DFT results

ZrMn4Al8 [I4/mmm] / r2SCAN meta-GGA / charge-current spin polarization Pj (majority spin positive): 40 % / smallest principal value of the plasma frequency tensor: 3.06 eV / maximum plasma frequency over all directions: 3.55 eV / resistivity scaling figure of merit ρ0 × λ: 18.9 10⁻¹⁶ Ω m² / resistivity × electron MFP, best axis: 17.7 10⁻¹⁶ Ω m² / ρλ figure of merit along the least favorable axis: 21.8 10⁻¹⁶ Ω m²